Compound, Space group, Method, Result, observed
rhombohedral BaSiF6 (11-20)/rhombohedral BaTiF6 (11-20) heterojunction, -, r²SCAN+rVV10 with HSE06 band edges, valence offset (film less substrate) 0.200 eV; conduction offset (film less substrate) 3.88 eV, -
hexagonal Ti (0001)/TaN (11-20) [P-6m2], -, r²SCAN+rVV10, work of separation 5.15 J/m²; shortest distance across 2.23 Å; contact potential 0.0216 eV, -
As2 Cd1, I4122, r²SCAN+rVV10, calculated band gap 0.62 eV, band gap 1.0 eV (298 K)
rock-salt LiF (100)/cubic SrSe (100) heterojunction, -, r²SCAN+rVV10 with HSE06 band edges, valence offset (film less substrate) -5.04 eV; conduction offset (film less substrate) 3.87 eV, -
Pm-3m TiIr3(100) on Fm-3m LaP(100), -, r²SCAN+rVV10, shortest distance across 2.43 Å; interface dipole 1.63 eV, -
trigonal MgCl2 (0001)/cubic LiCl (100) heterojunction, -, r²SCAN+rVV10 with HSE06 band edges, valence offset (film less substrate) -0.973 eV; conduction offset (film less substrate) -1.86 eV, -
Al(001) on MgAl2O4(001) (spinel structure), -, r²SCAN+rVV10, spacing 2.19 Å, -
Al0.0625Ga0.9375As–In0.5625Ga0.4375As0.3125P0.6875 heterointerface on GaAs(001), -, HSE06 + spin-orbit coupling, electron barrier from the first layer into the second -0.103 eV; hole barrier from the first layer into the second 0.168 eV; calculated first layer's gap 1.37 eV; calculated second layer's gap 1.44 eV, -
Al2 Co7 Fe11, P4/mmm, r2SCAN, bulk modulus 193 GPa, -
hexagonal In2Se3 (10-10)/tetragonal BaTiO3 (110), -, r²SCAN+rVV10, work of separation 0.810 J/m²; shortest distance across 2.10 Å; interface dipole 1.31 eV, -
Hf6 O16 Th1 Zr1, P-42m, r2SCAN, shear modulus 32 GPa; Young's modulus 90 GPa, -
R-3m SnSb2Te4(0001) on P3121 Te(10-10), -, r²SCAN+rVV10, work of separation 0.245 J/m²; shortest distance across 3.50 Å; interface dipole -0.0314 eV, -